Compound  Space group  Case  Theory  Remark  Result
tetragonal SnMgSSe  P-4m2, no. 115  -  evGW0@r²SCAN  -  theoretical direct gap E_g,dir 1.143 eV
hexagonal Zn₇Sb  P-6m2, no. 187  -  DFT (LDA)  -  E_f 0.2 eV per atom
zinc-blende GaBi  F-43m  -  DFT-PBEsol  -  atomic volume 32 Å3/atom
Pb2GeTe2F2  P-4m2  on the lattice of Ba2GeTe2F2  PET-MAD-S 1.6 (machine-learned potential)  without LO-TO splitting  top zone-centre optical mode 199 cm⁻¹
IrAg7  Fm-3m  +1.5% biaxial strain in the (001) plane  DFT-r2SCAN  -  atomic volume 17 Å3/atom
trigonal In₅AlN₄As₂  P3m1, no. 156  -  DFT-r2SCAN  -  density 6.098 g cm⁻³; mean distance to the closest neighbouring atom 2.225 angstrom; lattice parameter along the a axis 3.670 angstrom; unit-cell edge length c 18.84 angstrom; avg. 1NN shell distance (In site) 2.199 angstrom
monoclinic Al₄NP₂As  Cm, no. 8  -  DFT-HSE06  -  E_f -0.7 eV per atom
orthorhombic In₆P₃As₂Sb  Pmm2, no. 25  -  r²SCAN+D3(BJ)  -  theoretical electronic band gap 0.3 eV
orthorhombic GaAl₅Sb₆  Pmm2, no. 25  -  DFT-PBEsol  -  bulk modulus 54 GPa
orthorhombic Mg₃Zn₂Se₂Te₃  Imm2, no. 44  -  DFT-PBEsol  without LO-TO splitting  top zone-centre optical mode 311 cm⁻¹
rhombohedral Pb₃Sn₂Se₄Te  R3m, no. 160  -  DFT-PBEsol  without LO-TO splitting  top zone-centre optical mode 150 cm⁻¹
orthorhombic Mg₂ZnO₃  Immm, no. 71  ε_[001] = +0.8%, uniaxial  rigid-ion Morse (force field)  -  atomic volume 9 Å3/atom